HSE06 run on HgSSeZn in Cm, neutral S antisite on the Se site (site 3 of 3), 48-site supercell, all Δμ = 0 relative to the elemental phases (remark: doubtful: it includes the strain energy of another functional's geometry) finished: formation energy = -0.10 eV